Simulation summary

Task: estimate the r2SCAN+rVV10 result for neutral antisite Ge on the Se sublattice in Ge₂SeTe (space group R3m, No. 160) (pure-element reservoirs, 28-atom supercell) (remark: doubtful).
Answer: ΔE_f 1.78 eV

Task: estimate the SevenNet-0 (machine-learned potential) result for neutral antisite Mg on the Nb sublattice (site 1 of 2) in Nb₂ZrMgO₈ (space group C2, No. 5) (pure-element reservoirs, 24-atom supercell).
Answer: ΔE_f 6.90 eV

Q: What does r²SCAN give for a neutral C vacancy in Ti2GaC (space group R-3m) (28-atom cell, from the pure elements)?
A: The ΔE_f is 3.43 eV.

Task: estimate the r2SCAN+rVV10 result for a neutral native O interstitial in tavorite-type NiLiSO₄F (pure-element reservoirs, 32-atom supercell).
Answer: ΔE_f 2.48 eV

Task: estimate the GGA-PBEsol result for a neutral vacancy on the Zn sublattice (site 3 of 5) in Zn₅Hg₂S₆Se (space group P1, No. 1) (pure-element reservoirs, 28-atom supercell).
Answer: ΔE_f 3.62 eV

Task: estimate the GGA-PBEsol result for neutral antisite Li on the Fe sublattice in elpasolite-type FeLiK₂F₆ (pure-element reservoirs, 40-atom supercell).
Answer: ΔE_f 1.88 eV

Task: estimate the r2SCAN+rVV10 result for a neutral vacancy on the Se sublattice (site 2 of 4) in MoNbTa₂Se₈ (space group P6̄m2, No. 187) (pure-element reservoirs, 36-atom supercell).
Answer: ΔE_f 2.65 eV

Q: What does r2SCAN+D3(BJ)-ATM give for a neutral vacancy on the As sublattice (site 1 of 6) in In₂BAs₃ (space group P3m1, No. 156) (pure-element reservoirs, 48-atom supercell)?
A: The ΔE_f is 2.10 eV.

Task: estimate the r2SCAN+rVV10 result for a neutral vacancy on the O sublattice (site 3 of 4) in KIO₃ (space group R3, No. 146) (pure-element reservoirs, 40-atom supercell) (remark: doubtful: it includes the strain energy of another functional's geometry).
Answer: ΔE_f 1.91 eV

Task: estimate the BEEF-vdW result for a neutral vacancy on the Ni sublattice in Al₄CuNiCo₂ (space group P4/mmm, No. 123) (pure-element reservoirs, 32-atom supercell) (remark: doubtful: it includes the strain energy of another functional's geometry).
Answer: ΔE_f 1.08 eV

Q: What does r²SCAN give for a neutral vacancy on the S sublattice (next to 2 Ti and 1 V) in MoTiV₂S₈ (space group Pmm2, No. 25) (pure-element reservoirs, 24-atom supercell) (remark: doubtful: it includes the strain energy of another functional's geometry)?
A: The ΔE_f is 1.38 eV.

Task: estimate the HSE06 result for a neutral vacancy on the Na sublattice (site 2 of 4) in TiNa₄O₄ (space group P1̄, No. 2) (pure-element reservoirs, 36-atom supercell) (remark: doubtful: it includes the strain energy of another functional's geometry).
Answer: ΔE_f 4.35 eV

Q: What does r2SCAN-L give for a neutral vacancy on the Ba sublattice in Ga₂CaBaSi₂ (space group P6₃/mmc, No. 194) (pure-element reservoirs, 36-atom supercell) (remark: doubtful: it includes the strain energy of another functional's geometry)?
A: The ΔE_f is 2.36 eV.

Task: estimate the rMS-RPBEl result for neutral antisite Al on the Au sublattice in Al₂AuZr (space group P4/mmm, No. 123) (pure-element reservoirs, 32-atom supercell) (remark: doubtful: it includes the strain energy of another functional's geometry).
Answer: ΔE_f 0.17 eV

Task: estimate the r²SCAN result for a neutral P-on-Rh antisite in SrRh2P2 (space group I4/mmm) (25-atom cell, from the pure elements).
Answer: ΔE_f 2.54 eV

Task: estimate the HSE06 result for a neutral vacancy on the Si sublattice in Zr₄SiC₂ (space group P2₁/m, No. 11) (pure-element reservoirs, 28-atom supercell) (remark: doubtful: it includes the strain energy of another functional's geometry).
Answer: ΔE_f 3.02 eV

Task: estimate the rev-vdW-DF2 result for a neutral La vacancy in CaLa2Zn (space group P4/mmm) (32-atom cell, from the pure elements) (remark: doubtful: it includes the strain energy of another functional's geometry).
Answer: ΔE_f 1.63 eV

Q: What does LDA give for a neutral vacancy on the O sublattice in Sc₆Mg₂CO (space group Fm3̄m, No. 225) (pure-element reservoirs, 40-atom supercell) (remark: doubtful: it includes the strain energy of another functional's geometry)?
A: The ΔE_f is 7.04 eV.

Q: What does r²SCAN give for a neutral Pt vacancy in LaPtGaN (space group P4/nmm) (32-atom cell, from the pure elements)?
A: The ΔE_f is 2.36 eV.

Q: What does PET-OMat-S (machine-learned potential) give for a neutral native Ag interstitial in AgFeSc₂ (space group P4/mmm, No. 123) (pure-element reservoirs, 32-atom supercell)?
A: The ΔE_f is 2.20 eV.

Task: estimate the r²SCAN result for a neutral vacancy on the Pd sublattice in PdLa₂As (space group Cmcm, No. 63) (pure-element reservoirs, 32-atom supercell).
Answer: ΔE_f 1.81 eV

Q: What does PET-MAD-S 1.6 (machine-learned potential) give for a neutral Zn vacancy (site 2 of 2) in ZnMoO4 (space group C2/m) (24-atom cell, from the pure elements)?
A: The ΔE_f is 5.71 eV.

Q: What does MACE-MPA-0+D3(BJ) (machine-learned potential) give for a neutral interstitial Cu atom in Al₇InP₅As₃ (space group Cm, No. 8) (pure-element reservoirs, 32-atom supercell)?
A: The ΔE_f is 1.28 eV.

Q: What does r2SCAN+D4 give for a neutral vacancy on the O sublattice (next to 2 Ga) in GaBiO₃ (space group P2₁/c, No. 14) (pure-element reservoirs, 40-atom supercell) (remark: doubtful: it includes the strain energy of another functional's geometry)?
A: The ΔE_f is 4.49 eV.

Q: What does HSE06 give for a neutral native At interstitial in Tl₃OAt (space group P6₃/mmc, No. 194) (pure-element reservoirs, 30-atom supercell) (remark: doubtful: it includes the strain energy of another functional's geometry)?
A: The ΔE_f is 1.60 eV.

Task: estimate the LDA result for neutral antisite Al on the Cd sublattice in Al₂CdTe₄ (space group P4̄2m, No. 111) (pure-element reservoirs, 28-atom supercell) (remark: doubtful: it includes the strain energy of another functional's geometry).
Answer: ΔE_f 0.71 eV

Task: estimate the mBEEF result for a neutral vacancy on the Au sublattice in GaAu₂MgBa (space group I4̄m2, No. 119) (pure-element reservoirs, 25-atom supercell) (remark: doubtful: it includes the strain energy of another functional's geometry).
Answer: ΔE_f 1.70 eV

Q: What does GAM give for a neutral interstitial B atom in InZnSc₆ (space group P4/mmm, No. 123) (pure-element reservoirs, 32-atom supercell) (remark: doubtful: it includes the strain energy of another functional's geometry)?
A: The ΔE_f is 1.96 eV.

Task: estimate the r2SCAN+SOC result for a neutral vacancy on the Cu sublattice in Ga₂Cu₂Y (space group I4/mmm, No. 139) (pure-element reservoirs, 25-atom supercell) (remark: doubtful: it includes the strain energy of another functional's geometry).
Answer: ΔE_f 0.80 eV

Q: What does WC give for neutral antisite Nb on the Y sublattice in NbYO₄ (space group P2/c, No. 13) (pure-element reservoirs, 24-atom supercell) (remark: doubtful: it includes the strain energy of another functional's geometry)?
A: The ΔE_f is 5.39 eV.

Task: estimate the AM05 result for a neutral Al vacancy (site 5 of 6) in Al6P2As3Sb (space group P3m1) (48-atom cell, from the pure elements) (remark: doubtful: it includes the strain energy of another functional's geometry).
Answer: ΔE_f 3.03 eV

Q: What does vdW-DF2 give for a neutral Ag-on-La antisite (next to 3 Ag and 4 Ni) in La2NiAg (space group P21/m) (32-atom cell, from the pure elements) (remark: doubtful: it includes the strain energy of another functional's geometry)?
A: The ΔE_f is 0.40 eV.